[r2SCAN meta-GGA] TiCu₂Zn (space group P4/mmm, #123): permittivity at 633 nm (ε1) = -2.7, permittivity at 633 nm (ε2) = 9.1
[r2SCAN meta-GGA] NbRhGe (space group Pnma, #62): permittivity at 633 nm (ε1) = 4.9, permittivity at 633 nm (ε2) = 29
[r2SCAN meta-GGA] LaNiRhIn₂ (space group P4/nmm, #129): permittivity at 633 nm (ε1) = -3.8, permittivity at 633 nm (ε2) = 19
[r2SCAN meta-GGA] Zr₆C₂N (space group P3̄1m, #162): permittivity at 633 nm (ε1) = 1.6, permittivity at 633 nm (ε2) = 14
[r2SCAN meta-GGA] Ca₂PtIn₈ (space group P4/mmm, #123): permittivity at 633 nm (ε1) = -21, permittivity at 633 nm (ε2) = 23
[r2SCAN meta-GGA] Ba₂InSn₇ (space group P4̄m2, #115): permittivity at 633 nm (ε1) = -0.60, permittivity at 633 nm (ε2) = 21
[r2SCAN meta-GGA] Y₃Mg₂AgAu₃ (space group Amm2, #38): permittivity at 633 nm (ε1) = -5.5, permittivity at 633 nm (ε2) = 19
[r2SCAN meta-GGA] Mo₆PtGe (space group Pm3̄, #200): permittivity at 633 nm (ε1) = 4.1, permittivity at 633 nm (ε2) = 43